Computed values

MnCoSn2O6 (space group R3) by PBE+U (remark: not the ground state; doubtful: it includes the strain energy of another functional's geometry) → energy of mixing ΔE_mix (reference states: MnSnO₃ and CoSnO₃, both in space group R3c) 0.121 meV/atom